Simulation summary

[MACE-MPA-0+D3(BJ) (machine-learned potential)] Ti2SiGeO8 (I-4m2): bulk modulus = 214 GPa
[RS-DDH] monoclinic C5H4F2OS2 (C2/c): theoretical band gap = 6.34 eV
[TM] Li2NbVS4 (P-6m2) (remark: doubtful: the cell isn't fully relaxed): hole mass (harmonic mean over directions) = 0.855 m_e
[PET-OMat-S (machine-learned potential)] HfTi3MoC5 (R3m): volume = 10.7 Å³ per atom